Formula & Space group & System & Theory & Remark & Transverse ordinary magnetoresistance Δρ/ρ$_{0}$ (three-axis mean, B × mean free path = 100 T·nm) [%] & Transverse ordinary magnetoresistance Δρ/ρ$_{0}$ (three-axis mean, B × mean free path = 1000 T·nm) [%] & Longitudinal orbital MR ratio [ρ(B) − ρ(0)]/ρ(0) at Bℓ = 100 T nm, three-axis mean [%] & Longitudinal orbital MR ratio [ρ(B) − ρ(0)]/ρ(0) at Bℓ = 1000 T nm, three-axis mean [%] \\
\hline
SbZr$_{2}$ & I4/mmm, No. 139 & after r2SCAN structural relaxation & r²SCAN + Boltzmann transport with a constant mean free path & not checked against measurements & 2.3 & 60 & 1.1 & 20 \\
IrLaP & I4$_{1}$md, No. 109 & after r2SCAN structural relaxation & r²SCAN + SOC + Boltzmann transport with a constant mean free path & not checked against measurements & 2.2 & 51 & 0.64 & 11 \\
Ta2B & I4/mcm & r2SCAN structure & HSE06 + Boltzmann transport with a constant mean free path & not checked against measurements; the lattice has imaginary phonons at 295 K in one or more functionals & 1.1 & 31 & 0.87 & 24 \\
HfPdSi & Pnma, No. 62 & crystal structure from r2SCAN, cell edges b, a, c in order of increasing length & LAK + Boltzmann transport with a constant mean free path & not checked against measurements; its Fermi surface is small, so slight doping could change this greatly & 6.2 & 180 & 1.2 & 15 \\
C$_{2}$WY & Pnma, No. 62 & crystal structure from r2SCAN, cell edges b, a, c in order of increasing length & LAK + Boltzmann transport with a constant mean free path & not checked against measurements & 2.3 & 56 & 0.93 & 18 \\
Au$_{2}$Bi & Fd$\bar{3}$m, No. 227 & after r2SCAN structural relaxation & PBEsol + Boltzmann transport with a constant mean free path & not checked against measurements & 2.2 & 64 & 0.90 & 7.2 \\
NbPdSi & Pnma, No. 62 & crystal structure from r2SCAN, cell edges b, a, c in order of increasing length & r²SCAN + SOC + Boltzmann transport with a constant mean free path & not checked against measurements & 3.4 & 75 & 1.4 & 23 \\
CdMo6Se8 & R-3 & r2SCAN structure & r²SCAN + Boltzmann transport with a constant mean free path & not checked against measurements & 2.0 & 55 & 1.2 & 27 \\
Li$_{3}$Tl & Fm$\bar{3}$m, No. 225 & after r2SCAN structural relaxation & PBEsol + Boltzmann transport with a constant mean free path & not checked against measurements & 0.45 & 18 & 0.30 & 9.8 \\
BaGa$_{2}$Pt$_{2}$ & P2$_{1}$/c, No. 14 & r²SCAN geometry, b < c < a setting & HSE06 + Boltzmann transport with a constant mean free path & not checked against measurements & 2.9 & 75 & 1.4 & 25 \\
famatinite-type Cu$_{3}$SbSe$_{4}$ & - & after r2SCAN structural relaxation & LAK + Boltzmann transport with a constant mean free path & not checked against measurements & 2.4 & 84 & 1.9 & 26 \\
LaPt$_{5}$ & P6/mmm, No. 191 & after r2SCAN structural relaxation & r²SCAN + SOC + Boltzmann transport with a constant mean free path & not checked against measurements & 2.6 & 57 & 1.3 & 20 \\
NaAlGe & P4/nmm & r2SCAN structure & r²SCAN + Boltzmann transport with a constant mean free path & not checked against measurements & 6.6 & 160 & 1.8 & 13 \\
BiPd2O4 & P-1 & r2SCAN structure, axes a < b < c & r²SCAN + SOC + Boltzmann transport with a constant mean free path & not checked against measurements; it has a gap, or nearly one, in some functional, so may be no metal & 1.5 & 51 & 0.76 & 22 \\
Au$_{4}$Zr & Pnma, No. 62 & crystal structure from r2SCAN, cell edges b, a, c in order of increasing length & PBEsol + Boltzmann transport with a constant mean free path & not checked against measurements & 2.2 & 51 & 1.2 & 21 \\
Bi$_{5}$Cu$_{4}$S$_{10}$ & C2/m, No. 12 & r²SCAN geometry, b < c < a setting & PBEsol + Boltzmann transport with a constant mean free path & not checked against measurements & 4.1 & 94 & 2.4 & 36 \\
BaIr$_{2}$Si$_{2}$ & P2$_{1}$/c, No. 14 & r²SCAN geometry, b < c < a setting & HSE06 + Boltzmann transport with a constant mean free path & not checked against measurements & 1.6 & 48 & 0.78 & 15 \\
Ca$_{2}$Li$_{2}$O$_{10}$Ta$_{3}$ & I4/mmm, No. 139 & after r2SCAN structural relaxation & PBEsol + Boltzmann transport with a constant mean free path & not checked against measurements & 0.62 & 39 & 0.047 & 0.51 \\
AlAu$_{2}$ & Pnma, No. 62 & crystal structure from r2SCAN, cell edges b, a, c in order of increasing length & PBEsol + Boltzmann transport with a constant mean free path & not checked against measurements & 3.5 & 69 & 1.8 & 36 \\
Ag$_{2}$BaGe$_{2}$ & I4/mmm, No. 139 & after r2SCAN structural relaxation & LAK + Boltzmann transport with a constant mean free path & not checked against measurements & 0.62 & 25 & 0.26 & 10 \\
BaPtGe3 & I4mm & r2SCAN structure & HSE06 + Boltzmann transport with a constant mean free path & not checked against measurements & 1.5 & 40 & 0.68 & 13 \\
La$_{3}$Ni$_{3}$Zn & Cmcm, No. 63 & r²SCAN geometry, a < b < c setting & PBEsol + Boltzmann transport with a constant mean free path & not checked against measurements & 3.5 & 70 & 1.5 & 20 \\
L12 Pd$_{3}$Sn & - & after r2SCAN structural relaxation & PBEsol + Boltzmann transport with a constant mean free path & not checked against measurements & 3.2 & 92 & 1.3 & 15 \\
Cd$_{2}$Cs$_{5}$Tl$_{11}$ & Amm2, No. 38 & r2SCAN-relaxed structure, a < c < b & PBEsol + Boltzmann transport with a constant mean free path & not checked against measurements & 5.0 & 110 & 2.5 & 24 \\